AlIrZr (space group P-62m) was studied in r2SCAN, where its elastic shear modulus equals 47.7 GPa, its Young modulus equals 131 GPa, its Poisson's ratio equals 0.38, its ρ_calc equals 9.91 g/cc, its bulk modulus equals 177 GPa and its elastic anisotropy (universal index) equals 4.2.
Within r2SCAN, Ca6Pd2Si (space group P-62m) is found to have a bulk modulus B0 of 40 GPa.